| Crystal | Space group | System | Theory | Remark | Result |
|---|---|---|---|---|---|
| InAl2P2As | P3m1 | - | PET-OMat-S (machine-learned potential) | - | shear modulus (VRH average) 37.60 GPa; VRH Young's modulus 95.33 GPa; C11 124.7 GPa; C12 42.93 GPa; C13 36.05 GPa; C33 135.8 GPa |
| CuCoSbP | P3m1, No. 156 | - | RPBE | - | E_f -0.05 eV per atom |
| ZrSSe | - | sheet | LDA | - | E_vac − E_VBM 5.97 eV |
| ZnGaInO₄ | R3m, No. 160 | +2.4% biaxial strain parallel to (0001) | vdW-DF-cx | - | atomic volume 12.3 A^3/atom |
| Sr3ZrTi2O9 | P4/mmm | +2% biaxial strain in the (110) plane, other dimensions held | r²SCAN | - | E_strained − E_unstrained 12.27 meV/atom; mean biaxial stress (tension positive) 7.712 GPa |
| ZnMgO₂ | Cm, No. 8 | strained +3% in shear between [100] and [010] | GGA-PBE | - | E_strained − E_unstrained 1.490 meV/atom; stress in shear 1.300 GPa |
| MoW | Cmmm, No. 65 | -2% biaxial strain parallel to (001) | r²SCAN | doubtful: the k-mesh, or the interpolation on it, may be too coarse | average DOS within approximately ±0.2 eV of the Fermi level 0.515 states/eV per atom |
| ZrV3C4 | R-3m | on the lattice of ZrNb3C4 | r²SCAN | - | average DOS within approximately ±0.2 eV of the Fermi level 0.628 states/eV per atom |